1. TlNbO₄ in P2/c, #13: r2SCAN+rVV10 net magnetic moment μ 0.0 μ_B/atom
2. MgMoO₃ in P-1, #2: DFT (r2SCAN) modulus of elasticity in shear 88 GPa, Young's modulus 226 GPa
3. CrB-type LaGa in Cmcm, #63: DFT (PBE) atomic volume 28 A^3/atom
4. KYSiSe₄ in P2₁, #4: r2SCAN+rVV10 net magnetic moment μ 0.0 μ_B/atom
5. ThCoSi (001) surface in P4/nmm, #129: r2SCAN+rVV10 E_surf 0.9 J m⁻²
6. alpha-lithium aluminum oxide: DFT (r2SCAN) formation energy from the elements -3.0 eV per atom; vs experiment: LiAlO2 (γ, P41212): formation enthalpy -1188.7 kJ/mol (298.15 K, solution calorimetry)
7. B2 IrAl: DFT (PBE) net magnetic moment μ 0.0 μ_B/atom
8. B(OMe)(NMe2)2, 400 °C: B3LYP-D3(BJ) transition-structure energy on the oxide substrate 0.35 eV, reaction energy on oxide -0.65 eV
9. AgSbF8 in P-1: hybrid DFT (HSE06) calculated lowest direct bandgap 2.81 eV
10. Zr₂PTe₂ in P-3m1, #164: DFT (r2SCAN) formation energy from the elements -1.3 eV per atom
11. CsBaRh4Ge4 in Cmmm, (010) surface: DFT (r2SCAN) E_surf 0.6 J m⁻²
12. Ca₂HgN₂ in I4/mmm, #139, neutral v_N center: r2SCAN+rVV10 change in total supercell magnetisation on introducing a vacancy 0.00 Bohr magnetons